First-principles data

formula, symmetry, case, functional, remark, result
amorphous ternary oxide containing gallium and zinc in a mole ratio of 1 to 5, -, "Ga atom (bonded to 4 O; 2.92 Å from the defect) at interstitial H (charge -1; as a hydroxyl; nearest metals Zn at 2.3 Å, Zn at 2.3 Å, Zn at 2.4 Å, Zn at 2.6 Å and Zn at 2.9 Å)", HSE06 on r2SCAN geometries, "such values missed their lab check; a learned potential made the glass; it may ionize in a larger cell; metals trap two of the electrons, and in HSE06 such forms are almost never as stable as charge +1; includes a lasting rearrangement of the glass", nuclear quadrupole coupling constant C_Q of ⁷¹Ga 13.9 MHz
GaAl3P4, P-43m, "K on Al's site, an ordered alloy", DD-RSH-CAM, -, lowest charge state that is stable -2 e
diamond-cubic Ge, -, "zinc interstitial (Zn_i), at the measured lattice, charge +1, spin 1/2, about Td symmetry, nucleus: Ge with 4 Ge at 2.45 Å, 7.36 Å from the atom with the most spin, mean of 4 alike", HSE, probably depends on the cell's size, net spin within the atom's Voronoi cell 0.001 electrons
gas-phase dissociation Ru(vtms)(CO)3⁻ (rearranged) → Ru(CO)3⁻ + SiMe3(vinyl), -, vtms: vinyltrimethylsilane, ωB97M-V//ωB97X-D3(BJ), not checked against measurements, E_diss at 0 K 1.73 eV
amorphous ternary oxide containing indium and gallium in a mole ratio of 3 to 1, -, "O atom (bonded to 4 In; 3.53 Å from the defect) at interstitial H (charge -1; as a hydroxyl; nearest metals In at 2.6 Å, In at 2.6 Å, In at 3.0 Å, In at 3.0 Å and Ga at 3.2 Å)", HSE06 on r2SCAN geometries, "such values missed their lab check; a learned potential made the glass; it may ionize in a larger cell; metals trap two of the electrons, and in HSE06 such forms are almost never as stable as charge +1; includes a lasting rearrangement of the glass", ¹⁷O quadrupole coupling constant (C_Q) 3.70 MHz
the reaction CH2CCH2* → CH2CCH* + H* on Al/Cu-terminated η2-CuAl(001) (axes b < c < a), -, -, harmonic transition-state theory on rev-vdW-DF2, this method missed its lab check on barriers, "log10 of the forward rate coefficient in s⁻¹ at 200 °C -2.9; log10 of the forward rate coefficient in s⁻¹ at 300 °C -0.1; log10 of the forward rate coefficient in s⁻¹ at 400 °C 1.9; common logarithm of the rate constant of the back reaction in s⁻¹ per site, at 300 °C and unit coverages 5.9; log10 of the reactive uptake coefficient per gas-surface collision at T = 300 °C 0.0"
NiSi2, "Fm-3m, cubic", "vacancy-assisted osmium migration, on Ni's site, paired with a vacancy of Ni, rich limits set by the pure elements or spontaneous vacancies, ignoring other compounds", optB86b-vdW on r2SCAN geometries, the same calculation in r2SCAN missed its lab check; diffusion in real samples may be far faster, Ni-rich activation energy for diffusion via equilibrium vacancies 6.27 eV; Si-rich activation energy for diffusion via equilibrium vacancies 5.29 eV
reaction Pt(CH3)(Cp)* → Pt(CH3)* + (Cp)* on Pt(111), -, -, harmonic transition-state theory on RPBE//rev-vdW-DF2, the saddle has no imaginary mode on a rigid slab, "common logarithm of the rate constant of the back reaction in s⁻¹ per site, at 300 °C and unit coverages 8.4"
Co(CO)4* ⟶ Co(CO)3* + CO* on Al/Co-terminated CoAl(110) with a CH3 areal density of 4.4 per nm², -, 0.91 nm² cell, optB88-vdW//rev-vdW-DF2, "the same calculation in rev-vdW-DF2 missed its lab check on clean surfaces' barriers; the layer rearranges into a higher form than its reference, and a lower one may exist; no saddle, and the path may rise further", energy of the highest point on the proposed path relative to the gas-phase reactant -3.57 eV
amorphous ternary oxide containing indium and zinc in a mole ratio of 1 to 5, -, "O atom (neighbours Zn at 1.94 Å (which has 4 O), Zn at 2.02 Å (4 O), In at 2.11 Å (5 O), In at 2.31 Å (5 O); 2.4 Å from the defect) at an O vacancy (charge +2; the missing O was bonded to 2 In and 2 Zn; nearest metals Zn at 2.3 Å, Zn at 2.4 Å, In at 2.4 Å, In at 2.7 Å and Zn at 2.9 Å)", LAK ΔSCF on r2SCAN geometries, "not checked against measurements; a learned potential made the glass; without the cell's charged background, about 0.2 eV higher per unit of positive charge", O 1s core-level binding energy shift relative to the O average in the defect-free film 0.49 eV
cyclo[CH2CH2CH2CHCH]* → cyclo[CH2CH2CHCHCH]* + H* on the Ni/Si-terminated NiSi(010) surface (axes b < a < c), -, -, rev-vdW-DF2, "the saddle has no imaginary mode on a rigid slab; the barrier may be too low, as DFT didn't follow the whole path", carbon-hydrogen distance in the activated complex (bond being broken) 2.45 Å; Bader charge on the adsorbate in the transition state (net) -1.73 e; ZPE(TS) − ZPE(reactant state) -0.15 eV
"layered hexagonal phase of ZnO with lanthanum on 4.17% of the cation sites and a compensating cation-vacancy concentration of 2.08% of those sites, constrained to stay flat", -, "stress-free, one quasi-random Zn45La2O48 cell", GGA-PBEsol, not checked against measurements, E − E_wz 126.2 meV per formula unit
4H-SiC, P63mc, "Mg on Si's site next to Mg on Si's site, 4H polytype, charge -1, spin 3/2, on the hexagonal site of Si and the quasi-cubic site of Si, about C1 symmetry, nucleus: C with 3 Si at 1.82 to 1.84 Å and 1 Mg at 2.10 Å, 3.21 Å from the atom with the most spin", DD-PBE0 on HSE06 geometries, -, carbon-13 contact hyperfine coupling 8.20 MHz; ¹³C anisotropic hyperfine parameter b (A∥ = a + 2b) 5.93 MHz; net spin within the atom's Voronoi cell 0.190 electrons
near-interfacial O vacancy in the am-Al2O3/ZnO(11-20) heterostructure, -, "3.9 Å into the ZnO from interface 2, at a site bonded to 4 Zn", TASK, one site in one model; the same calculation in HSE06 missed its lab check, U_eff = E(q+1) + E(q−1) − 2E(q) at q = +1 -0.65 eV
amorphous In-Ga-Zn oxide (In:Ga:Zn = 1:3:6), -, "84 O atoms, defect-free, quenched sample 5", HSE06 on r2SCAN geometries, such values missed their lab check; a learned potential made the glass, mean absolute ¹⁷O NQCC (C_Q) over all O nuclei 3.49 MHz; average absolute ¹⁷O NQCC (C_Q) across the 32 sites bonded to 3 metal cations 4.76 MHz; average absolute ¹⁷O NQCC (C_Q) across the 51 sites bonded to 4 metal cations 2.73 MHz
formation of 2 H* from surface-bound H2 on the (110) facet of Mo with an adlayer of 2.3 acetylacetonate ligands per nm², -, "1.75 nm² cell, acac: acetylacetonate", optB88-vdW//rev-vdW-DF2, the same calculation in rev-vdW-DF2 missed its lab check on clean surfaces' barriers; the layer has a lower arrangement that the search missed; the clean surface's cell may differ in width; the top lies below the separated reactants or products, "coverage-induced shift of the transition-state energy from its clean-surface value, both relative to the gas phase 0.01 eV"
wurtzite GaN, -, "vacancy–beryllium complex (Va_N–Be_Ga), charge 0, C3v symmetry, atom: the defect's Be, with 3 N as neighbours", r²SCAN, -, Einstein frequency along the stiffest axis (all other atoms fixed) 667 cm^-1; Einstein wavenumber along the intermediate principal axis (all other atoms fixed) 660 cm^-1; Einstein wavenumber along the softest principal axis (all other atoms fixed) 475 cm^-1
transition state in the aqueous cleavage of the Si-H bond of SiH2(SiH3)-H (a cluster model of silicon) by water (helped by H3PO4), -, "3 further explicit waters, etchant at 1 mol/L, direct path with no adduct; at this point: Si-O forms, Si-H breaks and 3 H transfers", B3LYP-D4/C-PCM, -, Si–H distance to the leaving group 1.735 Å; imaginary frequency magnitude 789 cm^-1; interatomic distance r(Si-O) for the developing bond 1.946 Å; entering group–reaction centre–leaving group angle 176 deg
Y/Mo co-substituted anatase TiO2 with 2 Y and 1 Mo on the Ti sublattice per 16 f.u., -, "lowest arrangement found, stress-free, space group P1, the ideal anatase cell's axes a ≤ b", PBEsol on r2SCAN+rVV10 geometries, this method missed its lab check, ε_∞ along a 6.20; high-frequency dielectric constant along b 6.10; c-axis electronic dielectric constant 5.66
bare Ru(0001), -, "band of the symmetric stretch of H bonded to Ru and Si (mixed with the antisymmetric stretch of H bonded to Ru and Si; 2 modes per cell) at the reacting site before the step SiH3* → SiH2* + H* (earlier: SiH4 dissociates at its bond to H), 1.0 nm² cell", rev-vdW-DF2, "not checked against measurements; other bonds also changed, which the equation doesn't show", IR intensity per cell with the field normal to the surface 12 km/mol
ordered Hf0.5Zr0.5O2, "Pc, monoclinic", "substitutional iron impurity at the hafnium site (Fe_Hf), net spin 6 μB at charge 0 and 5 μB at charge -1", HISS, "the same atoms are lower as another defect; the spin is unsure; the host also self-traps holes; such barriers missed their lab check, and real ones can be far lower", "classical hole trapping barrier from configuration-coordinate potential energy curves, defect charge -1 before capture 0.00 eV; Marcus barrier for hole capture in charge state -1 0.00 eV"
Co2Si, Pnma, "randomly placed interstitial O atoms, 3.1 per 100 lattice sites, begun with parallel moments", LDA on PBEsol geometries, "any ferromagnetism of this host is weak, and may not be real", Fermi-level DOS per atom 0.88 states/(eV atom)
"θ-TaN(0001), with a full layer of NH in the places of the next N", -, "band of the antisymmetric Ta-N stretch of NH bonded to three Ta (mixed with the skeletal bend at NH bonded to three Ta; the higher in wavenumber of 2 such; 7 modes per cell), 0.9 nm² cell", r2SCAN+rVV10, such values missed their lab check in r2SCAN+rVV10; an idealized termination, minimum harmonic wavenumber among the band's modes 502 cm^-1; harmonic wave number of the uppermost mode in the band 509 cm^-1
[Au(NO3)2(H2O)2]+ in water, -, "square planar, singlet, ligand bound by 2 O; ligand, in any protonation state: nitrate", ωB97M-V/SMD//B3LYP-D4 with 12 explicit outer waters, -, total intrinsic atomic orbital (IAO) charge on the outer waters 0.61 e
intermediate in the aqueous cleavage of the Si-O bond of Si(CH3)2(OH)-OSi(OH)3 (a cluster model of a low-k organosilicate) by HF2⁻ with NH4⁺, -, "3 further explicit waters, etchant at 1 mol/L, its parts already together, associative path; at this point: adduct", B3LYP-D4/C-PCM, -, Si–O distance to the leaving group 1.670 Å; Si–F distance to the incoming group 1.886 Å; angle subtended at the central atom by the added group and the leaving group 87 deg
"O vacancy with 2 neighboring O replaced by 2 N, near the a-HfO2/a-InGaZn4O7 interface", -, 0.6 Å into the amorphous InGaZn4O7 from interface 1, HSE, one site in one model; the glass itself may hold the carrier; involves a charge at which two N have bonded as N2 or its anion; the defect moves or rebonds away from this site; includes a wider rearrangement of the stack; an unsure charge correction; this method missed its lab check, (+6/+2) charge transition level above the VBM of amorphous InGaZn4O7 1.69 eV
trivalent Si center back-bonded to two Si atoms and one O atom near the Si(001)/Al2O3 interface, -, "0.6 Å into the Si from interface 2, the lower (001) face of Si against Al2O3, total charge 0, reaction: Si-F + H2O → Si-OH + HF", r²SCAN, one path at one site in one model; an end point may not be fully relaxed; not checked against measurements, barrier for the forward reaction 1.96 eV
bare (100) face of MgO, -, "F atom (in C4F5; bonded to C; F-C 1.31 Å; one of 2 alike) of reacted hexafluorobutadiene (split into C4F5 (on Mg and O) and F (on Mg)), coverage 0.71 per nm²", r2SCAN on r2SCAN+rVV10 geometries, other products may be lower, "Q_Bader of F (ground state) -0.65 e; net Bader charge of the core-ionized fluorine atom, core-hole charge included 0.07 e; Bader electrons gained by the adsorbate upon core-hole creation (overestimates the charge transfer) 0.15"
CH3N(CH3)CH2CH2NCH2/NiAl(100) (Al-terminated), -, -, optB88-vdW//rev-vdW-DF2, the same calculation in rev-vdW-DF2 missed its lab check on binding energies, "ΔG of adsorption at 200 °C and a pressure of 10 Pa, harmonic adsorbate model -1.88 eV; ΔG of adsorption at 300 °C and a pressure of 10 Pa, harmonic adsorbate model -1.55 eV; ΔG of adsorption at 400 °C and a pressure of 10 Pa, harmonic adsorbate model -1.23 eV"
amorphous Al2O3 on amorphous InGaZnO4, -, Zn atom (bonded to 4 O at 1.97 to 2.03 Å; 1.9 Å from the defect's centre; 4.1 Å into the amorphous InGaZnO4 from the interface) at an O vacancy (charge +2; 3.9 Å into the amorphous InGaZnO4 from the interface) in a stack, r2SCAN ΔSCF on HSE06 geometries, atoms' shifts narrowly missed their lab check; one small model of the interface; includes a wider rearrangement of the stack; an unsure alignment, Zn 2p core-level shift (CLS) referenced to the same atom in the defect-free cell 0.14 eV
InGaZnO4, P2/m, "W on In's site next to Zn on Ga's site, Ga and Zn ordered in rows, charge 0, spin 1, on the In site with 6 O at a mean 2.19 Å, about Cs symmetry, nucleus: W with 6 O at 2.02 to 2.14 Å, part of the defect and with the most spin", HSE, "transition-metal guests' couplings missed their lab check; sensitive to the k-mesh; much of the isotropic part may be the PAW potential's error; the PAW potential made test molecules' isotropic parts too large; rough, as it's sensitive to the k-mesh; the orbital term is left out, and may be large; the isotropic part lacks core polarization; in a test radical the isotropic part was over 25% off the all-electron value", tungsten-183 principal hyperfine parameter of least magnitude -60.4 MHz; ¹⁸³W A-tensor principal component with the second-largest absolute value -105 MHz; ¹⁸³W principal hyperfine coupling constant of largest magnitude -115 MHz
the gas-phase dissociation YEt2(NH2) → YEt(NH2) + C2H5, -, -, ωB97M-V//ωB97X-D3(BJ), not checked against measurements, BDE(0 K) 2.81 eV